Calculated properties

Within r²SCAN, SnSi4Ge5 [Cm] (-2% uniaxial strain along [001]) is found to have a lattice constant a of 13.21 Å, a lattice constant b of 4.011 Å, a lattice constant c of 9.595 Å, a density of 4.430 g/cm³, a mean distance to the nearest neighbour of 2.398 Å and a shortest distance from Si to its first shell of neighbours of 2.361 Å. tetragonal Fe2Co3Ni3 [No. 99] (+1.5% biaxial strain in the (001) plane) was studied in PBEsol, where its lattice constant a equals 3.539 Å, its lattice constant c equals 6.834 Å, its density equals 9.012 g/cm³, its mean distance to the nearest neighbour equals 2.450 Å, its shortest distance from Ni to its first shell of neighbours equals 2.457 Å and its longest distance from Ni to its first shell of neighbours equals 2.503 Å. cubic LiCaAgAl [No. 216] (at 2.5 GPa) was studied in PBEsol, where its lattice constant a equals 6.650 Å, its density equals 4.108 g/cm³, its mean distance to the nearest neighbour equals 2.879 Å, its shortest distance from Li to its first shell of neighbours equals 2.879 Å, its longest distance from Li to its first shell of neighbours equals 2.879 Å and its change in volume equals -4.681 %. Within PBEsol, tetragonal PbSrTi2O6 [No. 99] (+3% uniaxial strain along [110]) is found to have a lattice constant a of 3.947 Å, a lattice constant c of 7.806 Å, a density of 6.649 g/cm³, a mean distance to the nearest neighbour of 2.075 Å, a shortest distance from O to its first shell of neighbours of 1.854 Å and a longest distance from O to its first shell of neighbours of 2.043 Å. cubic Y2ScAlO6 [No. 225] (at 20 GPa) was studied in PBE, where its lattice constant a equals 7.481 Å, its density equals 5.484 g/cm³, its mean distance to the nearest neighbour equals 1.979 Å and its mean distance from the Sc site to its 6 nearest neighbours equals 1.947 Å. trigonal LuYO3 [No. 156] (+1% uniaxial strain along [11-20]) was studied in PBEsol, where its lattice constant a equals 3.584 Å, its lattice constant c equals 5.736 Å, its density equals 8.049 g/cm³, its mean distance to the nearest neighbour equals 2.223 Å, its shortest distance from Lu to its first shell of neighbours equals 2.144 Å and its mean transverse strain equals -0.424 %. Within PBEsol, monoclinic TiTaGeSi3 [No. 5] (at 6 GPa) is found to have a lattice constant a of 4.765 Å, a lattice constant b of 8.207 Å, a lattice constant c of 4.901 Å, a density of 7.643 g/cm³, a mean distance to the nearest neighbour of 2.532 Å and a shortest distance from Ta to its first shell of neighbours of 2.565 Å. Within PBEsol, tetragonal ordered Ta0.5Nb0.5Co3 [No. 123] (+4.5% uniaxial strain along [001]) is found to have a lattice constant a of 3.538 Å, a lattice constant c of 7.493 Å, a density of 11.11 g/cm³, a mean distance to the nearest neighbour of 2.501 Å, a shortest distance from Nb to its first shell of neighbours of 2.501 Å and a longest distance from Nb to its first shell of neighbours of 2.575 Å. orthorhombic ordered Ga0.75Al0.25P [No. 38] was studied in PBEsol, where its lattice constant a equals 3.852 Å, its lattice constant b equals 7.702 Å, its lattice constant c equals 10.89 Å, its density equals 3.703 g/cm³, its mean distance to the nearest neighbour equals 2.357 Å and its shortest distance from P to its first shell of neighbours equals 2.356 Å. tetragonal Mn2GaAl2 [No. 83] was studied in PBE, where its lattice constant a equals 6.097 Å and its lattice constant c equals 3.695 Å. Within PBE, orthorhombic La2LuAl3O9 [No. 65] (at 2.5 GPa) is found to have a lattice constant a of 5.312 Å, a lattice constant b of 15.90 Å, a lattice constant c of 3.750 Å, a density of 7.105 g/cm³, a mean distance to the nearest neighbour of 2.018 Å and a shortest distance from La to its first shell of neighbours of 2.618 Å. RuPd2NiGe2 [P-4m2] was studied in PBE, where its lattice constant a equals 3.695 Å, its lattice constant c equals 6.475 Å, its density equals 9.727 g/cm³ and its mean distance to the nearest neighbour equals 2.454 Å.